First-principles data

compound & symmetry & system & functional & work function Φ [eV] & experimental value \\
\hline
ScIrAl₅ & P4/mmm & (113) facet & r2SCAN & 4.31 & - \\
Ta₂Al₃ & C2/m & (100) facet & r2SCAN & 4.10 & - \\
β-TiCu₃ & - & (121) facet & r2SCAN & 4.34 & - \\
Ni₂Si & P6̄2m & (303̄2) facet, spin polarisation off & r2SCAN & 4.85 & Ni2Si (Pnma): work function = 4.94 eV \\
Nb6InAl & Pm-3 & (111) surface & r2SCAN & 3.86 & - \\
HfTi₂C₂ & R3̄m & (011̄8) facet & r2SCAN & 3.51 & - \\
FeCo6Ga5 & P-3m1 & (10-10) surface & r2SCAN & 4.60 & - \\
Hf₃P & P4₂/n & (110) facet & r2SCAN & 3.25 & - \\
Ta₂VIr & Fm3̄m & (110) facet & r2SCAN & 4.70 & - \\
Ba₂Ca₂Al₁₅ & R3̄m & (011̄2) facet & r2SCAN & 3.28 & - \\
TiRu₄Al₃ & I4/mmm & (112) facet & RPBE & 4.22 & - \\
Mg₂Be₁₇ & R3̄m & (101̄1) facet & r2SCAN+rVV10 & 4.29 & - \\
Ca₂AuN & Cmcm & (010) facet & r2SCAN+rVV10 & 3.99 & - \\
La₅AgTe₄ & C2/m & (201) facet & r2SCAN & 2.84 & - \\
Sc₄ZrN₅ & I4/mmm & (001) facet & r2SCAN & 2.62 & - \\
Ti₆N₅ & C2/m & (131) facet & r2SCAN & 2.88 & - \\
Co₂PdNb₄S₁₂ & C2/m & (403̄) facet, spin polarisation off & r2SCAN+rVV10 & 5.99 & - \\
Sc₃Cu₂Ag & P4/mmm & (110) facet & r2SCAN+rVV10 & 3.67 & - \\
ZrSI & Cmcm & (010) surface & r2SCAN+rVV10 & 4.79 & - \\
Sc5Pb3 & P63/mcm & (10-10) surface & r2SCAN & 4.40 & - \\
Er₂CuAl & Fm3̄m & (211) facet & r2SCAN+rVV10 & 3.50 & - \\
L10 TiGa & - & (110) facet & LDA & 4.29 & - \\
4H hexagonal Ag & - & (202̄3) facet & r2SCAN & 4.28 & Ag (Fm-3m): work function = 4.26 eV (flagged relatively uncertain, photoemission) \\
Mg & P4₁32 & (111) facet & r2SCAN+rVV10 & 3.71 & Mg (P63/mmc): work function = 3.63 eV (contact potential) \\
Nb₃Mo₇ & C2/m & (101) facet & r2SCAN+rVV10 & 4.60 & - \\
NbZn₂Ga & P4/mmm & (111) facet & r2SCAN+rVV10 & 4.67 & - \\
Sc₂Au & Pnma & (210) facet & r2SCAN & 3.71 & - \\
Mo2RhB2 & Pnnm & (221) surface & r2SCAN & 4.89 & - \\
Y₃Mg₂Pd₃ & P6₃/mcm & (112̄0) facet & r2SCAN & 3.21 & - \\
GdMg2Ir & Cmcm & (130) surface & r2SCAN & 3.23 & - \\
Mn3Co4Ge & I4/mmm & (114) surface & RPBE & 4.43 & - \\
LaAu₄ & I4/mmm & (100) facet & r2SCAN & 4.55 & - \\